DFT (r2SCAN) gives a Zn atom (bonded to 4 O; 3.98 Å from the defect) at interstitial H (charge +1; as a hydroxyl; nearest metals Zn at 2.3 Å, Zn at 2.6 Å, Zn at 2.6 Å, Zn at 2.7 Å and Ga at 2.8 Å) in amorphous InGaZnO4 (remark: not checked against measurements; a learned potential made the glass; without the cell's charged background, about 0.2 eV higher per unit of positive charge; with the core hole its sign may differ) an initial-state ΔBE(Zn 1s) vs. the Zn mean in the defect-free film of 0.45 eV and an initial-state Zn 1s core-level shift (CLS) from the same atom's binding energy in the pristine structure of 0.19 eV. r2SCAN+rVV10//rev-vdW-DF2 gives CHCCCH* → CHCCC* + H* on Mo(110) (remark: the same calculation in rev-vdW-DF2 missed its lab check) a barrier height from the adsorbed reactant to the transition state of 0.90 eV and a transition-state energy relative to the gas-phase reactant of -5.42 eV. rev-vdW-DF2 predicts that HCOOH adsorbed on θ-TaN(0001), with a full layer of NH in the places of the next N (coverage 1.12 per nm², intact) (remark: not checked against measurements; an idealized termination) has an adsorption energy (negative if bound) of -0.44 eV. r2SCAN+rVV10 with PBEsol's Born charges and ε∞ gives a CaTiO3-based perovskite alloy with 6 Y on the Ca sublattice and 6 Al on the Ti sublattice per 8 formula units (one quasi-random cell, stress-free, space group Pm, pseudocubic axes a ≤ b ≤ c, single domain at 0 K and fixed strain) (remark: this method missed its lab check; the perovskite cell's tilts and polarity may come from its cation order; r2SCAN+rVV10 overestimates undoped CaTiO3's permittivity) a mean static dielectric constant ε_0 of 21.6, a static dielectric tensor component ε_aa of 24.2, a static permittivity ε_b of 20.7 and a zero-frequency relative permittivity for E ∥ c of 20.1. DFT (r2SCAN) gives the Mo(110)/Cu(111) (bcc/fcc) contact with an interlayer of 28.4 O atoms per nm² (listed from the bottom up, matched at 11:14 surface cells, strained by up to 1.7%, each crystal's close-packed rows turned from the last one's by 4°) (remark: an idealized interface) an oxygen net Bader charge per unit area of -30.9 e/nm². LAK ΔSCF on r2SCAN geometries gives an O atom (bonded to 2 W at 2.07 to 2.54 Å and 2 Zr at 2.09 to 2.18 Å; 1.7 Å into the orthorhombic Hf0.5Zr0.5O2 from the electrode's outer plane that the polarization points towards) in a stack of W(001)/orthorhombic Hf0.5Zr0.5O2/W(001) stack with 6.0 extra O atoms per nm² (remark: atoms' shifts narrowly missed their lab check; one small model of the interface; the stack has a lower, rebuilt form; the shift's zero is unsure by a few tenths of an eV) an O 1s binding energy minus its mean in orthorhombic Hf0.5Zr0.5O2 at a distance of 3 to 5.5 Å from the metal of -0.07 eV. r2SCAN on r2SCAN+rVV10 geometries predicts that an N atom (bonded to 2 C and Hf) of intact adsorbed HfCp(NMe2)3 on bare (-111) surface of monoclinic HfO2 (coverage 0.76 per nm²) has a ground-state Bader charge of N of -1.27 e, a final-state partial charge on N from Bader analysis, including the charge of the core hole of -1.19 e and a change in adsorbate Bader electron population from the ground state to the core-hole state (overestimates electron transfer) of 0.18. scalar-relativistic r2SCAN gives a single gas-phase pair of neutral Ti and Tl atoms (lowest electronic state found, spin-unrestricted) (remark: spin-contaminated, so the true ground state's may differ) a 2M_S at R = 1.8 Å of 3. DFT (r2SCAN) gives an O atom (bonded to 4 Zn; 3.30 Å from the defect) at an O vacancy holding one H (charge -1; as H on metal; the missing O was bonded to 4 Zn; nearest metals Zn at 1.8 Å, Zn at 1.9 Å, Zn at 2.1 Å, Zn at 2.7 Å and Zn at 3.1 Å) in a-InZnO (In:Zn = 1:5) (remark: not checked against measurements; a learned potential made the glass; it may ionize in a larger cell; metals trap two of the electrons, and in HSE06 such forms are almost never as stable as charge +1; without the cell's charged background, about 0.2 eV higher per unit of positive charge; with the core hole its sign may differ) an initial-state ΔBE(O 1s) vs. the O mean in the defect-free film of 0.22 eV and an initial-state O 1s core-level shift (CLS) from the same atom's binding energy in the pristine structure of -0.11 eV. ωB97M-V//ωB97X-D3(BJ) predicts that the gas-phase dissociation TiCpMe⁺ → TiCp⁺ + CH3 (remark: not checked against measurements) has a D(0 K) of 2.25 eV. DFT (LDA) predicts that polar orthorhombic (Pca21) ZrO2 with Sc on 6.25% of the cation sites, compensating vacancies on 1.56% of the O sites and uncompensated vacancies on 3.12% of the O sites (stress-free, one quasi-random Zr30Sc2O61 cell) (remark: not checked against measurements) has an a-axis length of 5.200 angstrom, a b-axis lattice constant of 5.012 angstrom and a c-axis lattice constant of 5.025 angstrom. ωB97M-V//ωB97X-D3(BJ) gives the gas-phase dissociative ionization e⁻ + SiMe2(OtBu) → SiMe(OtBu) + CH3⁺ + 2 e⁻ (remark: not checked against measurements) a thermochemical threshold at 0 K of 11.83 eV. rev-vdW-DF2//r2SCAN+rVV10 predicts that the reaction Ni* + 2 F* + 2 SiCl4(g) → Ni vacancy + NiCl2(g) + 2 SiFCl3(g) at a top Ni atom (originally bonded to 5 F) on NiF2(110) (1.20 nm² cell) (remark: r2SCAN+rVV10 missed its lab check on which materials etch; its electronic state is in doubt) has an overall reaction energy per atom removed of 1.98 eV. hybrid DFT (HSE06) predicts that N on Se's site beside N on Se's site across the layer in free-standing monolayer 2H-WSe2 (remark: such values missed their lab check) has a (0/-1) level relative to the valence band maximum of 1.34 eV, a (0/-1) level's depth below the conduction band minimum of 0.73 eV, a Fermi-level position of the 0/-1 charge-state transition, with the vacuum level as zero of -4.13 eV, a (-1/-2) level relative to the valence band maximum of 1.71 eV, a (-1/-2) level's depth below the conduction band minimum of 0.37 eV and a Fermi-level position of the -1/-2 charge-state transition, with the vacuum level as zero of -3.77 eV. DFT (PBEsol) gives zinc blende Al0.75Sc0.25N with Gd on 16.7% of the cation sites (stress-free, one quasi-random Al28Sc12Gd8N48 cell) (remark: not checked against measurements) an energy difference from the wurtzite phase, E − E_wurtzite of 109.0 meV per formula unit. DFT (LDA) predicts that ZrO2 (polar orthorhombic, No. 29) doped with Y and Nb on 3.12% and 3.12% of the cation sites respectively (stress-free, one quasi-random Zr30YNbO64 cell, uniform polarization reversal through the tetragonal structure) (remark: the same calculation in r2SCAN+rVV10 missed its lab check; real films switch at far lower fields) has an intrinsic coercive field from the maximum slope of the switching path, forward of 10.3 MV/cm and an E_c (intrinsic, max. path slope, backward) of 10.5 MV/cm. r2SCAN + defect scattering theory predicts that off-center O on Si's site in VSi2 [P6222] (remark: not checked against measurements; only the initial slope, as a whole at.% may add far less) has an isotropic average of the dilute-limit defect resistivity per at.% of 67.7 μΩ cm per at.%, a dρ_0,a/dc (c → 0) of 76.7 μΩ cm per at.% and a specific residual resistivity along the c axis (dilute limit) of 49.7 μΩ cm per at.%. PBEsol ΔSCF on HSE06 geometries gives a Si atom (bonded to 1 H at 1.59 Å and 4 O at 1.64 to 1.81 Å; bonded to the added H; 2.4 Å into the amorphous SiO2 from the interface) at interstitial H (charge -1; 0.9 Å into the amorphous SiO2 from the interface) in a stack of a-HfO2-coated a-SiO2 (remark: atoms' shifts narrowly missed their lab check; one small model of the interface; the frozen core made Si's shifts 12% too large in test molecules; not converged with the cell's size) a core-level shift (CLS) of Si 2p from its mean binding energy inside the pristine (defect-free) amorphous SiO2 of -0.38 eV and an initial-state term of the Si 2p XPS chemical shift, measured from the mean peak position within the amorphous SiO2 layer of the model without the defect of 0.08 eV. B3LYP-D4/C-PCM gives the first intermediate in the aqueous cleavage of the Zr-O bond of Zr(OH)2F-OZr(OH)3 (a cluster model of ZrO2) by H2O2 (keeping its O-O bond) (3 further explicit waters, etchant at 1 mol/L, a path on which the metal first binds the new group; at this point: with the bond whole and a new group other than water on the metal) a d(Zr–O) for the bond to the leaving group of 2.124 angstrom. transition-state theory on optB88-vdW//r2SCAN+rVV10 gives the reaction Ru(dmpd)2 → C14H21Ru* + H* (by C-H scission; Ru(dmpd)2 = bis(2,4-dimethylpentadienyl)ruthenium) on native copper oxide modeled as Cu2O(100) with 5.6 bridging OH nm⁻² (1.43 nm² cell, gas at 10 Pa) (remark: r2SCAN+rVV10 missed its lab check on sticking probabilities; with estimated vibrations) a common logarithm of the forward reaction rate coefficient (per second, from the adsorbed state) at 250 °C of -0.6. harmonic transition-state theory on r2SCAN+rVV10//rev-vdW-DF2 gives the reaction RhCl(PF3)2* → RhCl(PF3)* + PF3* on Rh(111) precovered with 3.8 NH per nm² (1.57 nm² cell) (remark: the same calculation in rev-vdW-DF2 missed its lab check on clean surfaces' barriers; the slab's lower magnetic state isn't used; may be too fast, as any rise to the separated fragments isn't counted) a log₁₀ of the reaction probability per gas-surface collision at 300 °C, without blocking by the layer of 0.0. rev-vdW-DF2 predicts that the band of the Hf-N stretch of N bonded to two C and Hf (mixed with the torsion of CH3 bonded to N; one mode per cell) at the reacting site after the step N-H* + HfCp(NMe2)3 → N-Hf(C5H5)(NMe2)2* + HNMe2 on β-Si3N4(0001) (NH2: 6.0 nm⁻², NH: 6.0 nm⁻²) (1.5 nm² cell) (remark: the product may have lower forms) has an average interatomic distance in the bonds that stretch of 2.085 angstrom. transition-state theory on optB88-vdW//r2SCAN+rVV10 gives the reaction MoO2Br* + H2 → MoHOBr(OH)* on methylated a-SiO2 (SiOCH model, 2.8 Si-CH3/nm², 1.4 OH/nm²) after the reaction O-H* + MoO2Br2 → O-MoO2Br* + HBr (1.45 nm² cell, gas at 10 Pa) (remark: not checked against measurements; one patch of a glass that a learned potential made; the product can fall back, so it assumes a further step that takes 1 s; the slab may have a lower form; with estimated vibrations) a base-10 logarithm of the per-site net rate in s⁻¹ at 150 °C, assuming no competing reactions of -19.7, a base-10 logarithm of the per-site net rate in s⁻¹ at 250 °C, assuming no competing reactions of -18.1, a base-10 logarithm of the per-site net rate in s⁻¹ at 350 °C, assuming no competing reactions of -17.1 and a base-10 logarithm of the per-site net rate in s⁻¹ at 450 °C, assuming no competing reactions of -16.3. one-shot HSE06 on r2SCAN+rVV10 orbitals and geometries gives a free-standing (011) film of 8 cation layers cut from polar orthorhombic (Pca21) ZrO2 (polar axis c, with 1 × (O replaced by 2 F) on each face per 38 Å² cell, faces named by its polarization as cut) (remark: not checked against measurements) a parent bulk phase energy with the monoclinic (P21/c) bulk set to zero of 62.4 meV per cation. rev-vdW-DF2 predicts that the reaction cyclo[C(CHCH3)CHCHCHCH]* → cyclo[C(CH)CHCHCHCH]* + CH3* on Ni-terminated δ-Ni2Si(100) (axes b < a < c) has a r‡(C–C), breaking bond of 2.15 angstrom, a ν_imag of the transition state (magnitude, slab frozen) of 304 cm^-1, a net Bader charge on the adsorbate in the activated complex of -0.54 e and a ΔE_ZPE‡ for the forward reaction of -0.09 eV. LAK on r2SCAN geometries gives ZnO (P63mc) with F on 2.78% of the O sites (1.2×10²¹ cm⁻³) (periodic array of neutral dopants, at the undoped r2SCAN lattice, no spin-orbit coupling) (remark: not checked against measurements) an ε_F − ε_c of 1.168 eV. CCSD(T)//ωB97X-D3(BJ) predicts that gaseous GeClI2 (name: chlorodiiodogermyl radical) (remark: not checked against measurements) has a vertical ionization potential of 8.52 eV, an adiabatic ionisation potential (AIP) of 7.79 eV and an adiabatic electron affinity EA_ad of 3.79 eV. HISS predicts that an N dangling bond (backed by two Si and one Al) near the interface of Si3N4 on the polar faces of Al0.25Ga0.75N (1.2 Å into the amorphous Si3N4 from interface 1, the metal face, (0001), of Al0.25Ga0.75N against Si3N4, total charge 0, reaction: N• + H2 → N-H + H) (remark: one path at one site in one model; the released atom ends up bonded, not free; an end point may not be fully relaxed; more than one step, with one saddle converged; the path dips below its end; no saddle lies above both ends; not checked against measurements) has a reverse activation energy of 0.78 eV. scalar-relativistic r2SCAN gives a single gas-phase pair of neutral Kr and Pd atoms (lowest electronic state found, spin-unrestricted) a ⟨S²⟩ at 0.3 Å of 0.00, a ⟨S²⟩ at 0.35 Å of 2.00, a ⟨S²⟩ at 0.4 Å of 1.00, a ⟨S²⟩ at 0.45 Å of 2.00, a ⟨S²⟩ at 0.5 Å of 2.00 and a ⟨S²⟩ at 0.6 Å of 0.78. r2SCAN-D4//ωB97X-D3(BJ) gives the gas-phase dissociative electron attachment e⁻ + SnMe(NH2) → Sn(NH2)⁻ + CH3 (remark: not checked against measurements) a thermochemical threshold at 0 K of 1.58 eV. scalar-relativistic MP2 predicts that a single gas-phase pair of neutral Rb and Pb atoms (lowest electronic state found, head-on collision, by centre-of-mass energy) (remark: not checked against measurements; lacks spin-orbit coupling, which matters here) has a distance of closest approach r_0 at E = 1 eV of 2.462 angstrom, a distance of closest approach r_0 at E = 3 eV of 2.257 angstrom, a distance of closest approach r_0 at E = 10 eV of 1.916 angstrom, a distance of closest approach r_0 at E = 30 eV of 1.594 angstrom and a distance of closest approach r_0 at E = 100 eV of 1.256 angstrom. HISS gives interstitial H near the interface of SiO2 on Si0.75Ge0.25(001) strained to Si (0.9 Å into the Si0.75Ge0.25 from interface 2, bonded to 2 Si at charge +1, bonded to 1 Si at charge -1) (remark: one site in one model; the same calculation in HSE06 missed its lab check) an effective correlation energy U for defect charge q = 0 of -0.31 eV.